DFT results

r2SCAN meta-GGA gives Mg$_5$Bi (Pmmn, no. 59) an interband ε$_2$ at 0.5 eV of 134, an interband ε$_2$ at 0.75 eV of 101, an interband ε$_2$ at 1 eV of 66, an interband ε$_2$ at 1.25 eV of 44, an interband ε$_2$ at 1.5 eV of 30 and an interband ε$_2$ at 2 eV of 20.